We ran DFT-r2SCAN on Cu2SnY (space group Fm-3m, no. 225) and found that its atomic volume is 17.9 Å³/atom. We ran r²SCAN+rVV10 on LiNaO4Pd3 (space group Imm2, no. 44) and found that its harmonic mean of the directional hole effective masses is 0.680 m_0. We ran r²SCAN+D3(BJ)-ATM on AlKO2 (space group P6_3/mmc, no. 194) (remark: without LO-TO splitting) and found that its ω_max(Γ) is 798 1/cm. When TiSi2C3 (space group P3m1) is calculated with PET-OMAD-S (machine-learned potential), the elastic stiffness coefficient c44 is 43.73 GPa, the Poisson's ratio (Voigt–Reuss–Hill average) is 0.302, the polycrystalline longitudinal sound velocity is 9.378 km/s, the transverse wave speed c_T in a polycrystalline solid is 4.991 km/s and the Θ_D (elastic) is 741.9 K. We ran DFT-PBEsol on BCo3Ti (space group Pm-3m, no. 221) and found that its polycrystalline longitudinal sound velocity is 7.268 km/s, its transverse wave speed c_T in a polycrystalline solid is 3.966 km/s and its Θ_D (elastic) is 602.6 K. When Mg4Mn4Si3Ge (space group I4mm) (+1% uniaxial strain along [110]) is calculated with DFT-PBEsol (remark: not the ground state), the DOS near E_F (about ±0.4 eV) is 0.550 states/eV per atom, the spin polarization P close to the Fermi level is -11.10 %, the highest spin magnetic moment among all atomic sites is 1.803 μB, the energy relative to the unstrained structure is 0.497 meV/atom and the uniaxial stress (tension positive) is 1.067 GPa. When AgCl4Li3 (space group I-42m, no. 121) is calculated with HISS, the atomic volume is 21.9 Å³/atom. We ran DFT-PBEsol on MgSnZn (space group P6_3mc, no. 186) and found that its atomic volume is 20.9 Å³/atom. We ran HSE06+D3 on At2HY (space group P6_3/mmc, no. 194) (remark: without LO-TO splitting) and found that its ω_max(Γ) is 846 1/cm. We ran DFT-HSE06 on O5TaV (space group P-1, no. 2) and found that its computed E_g is 3.27 eV. We ran DFT-r2SCAN on Al3CN2Ti6 (space group C2/m, no. 12) and found that its lowest optical phonon frequency at Γ (imaginary shown as negative) is 189.4 1/cm. We ran SG4 on ordered Ga0.5Al0.5N (space group P4/nmm, no. 129) (at a pressure of 5 GPa) and found that its atomic volume is 8.7 Å³/atom.